DFT results

Formula & Symmetry & Case & Method & Result & observed \\
\hline
hexagonal HfZr & No. 187 & - & DFT-PBE & heat of formation 0.00 eV/atom & - \\
monoclinic Cd$_{4}$S$_{2}$SeTe & No. 6 & neutral tellurium-on-cadmium antisite ($\mathrm{Te_{Cd}}$) (next to 1 S, 1 Se and 2 Te), 32 atoms per supercell & DFT-r2SCAN & mean radial shift ⟨Δr⟩ of the defect's first neighbours (negative if inward) 0.079 angstrom; largest displacement magnitude among host-lattice atoms 0.511 angstrom & - \\
hexagonal MgSnN$_{2}$ & No. 187 & neutral missing tin atom ($\mathrm{v_{Sn}}$), 32 atoms per supercell & DFT-r2SCAN & DOS within ~0.4 eV of E$_{F}$ 0.534 states/eV per atom & - \\
monoclinic W$_{3}$MoS$_{4}$Te$_{3}$Se & No. 6 & - & r2SCAN+D3(BJ) & average volume per atom 21.1 A^3/atom & - \\
tetragonal TaNiAl$_{2}$ & No. 119 & (100) slab, film thickness 9.4 Å & EAM (force field) & surface formation energy 1.30 J m⁻² & - \\
BN & - & sheet & PBE0+D4 & calculated maximum bandgap in the neighbourhood of the Fermi energy 6.294 eV; calculated HOMO-LUMO gap 6.294 eV & - \\
tetragonal WCoCuAl & No. 99 & (110) slab, film thickness 3.9 Å & DFT-PBEsol & workfunction 4.47 eV & - \\
monoclinic As$_{2}$Se$_{3}$ & No. 14 & - & vdW-DF & conduction-band effective mass 0.51 m0 & As2Se3 (phase not stated): electron mass 0.36 m_e \\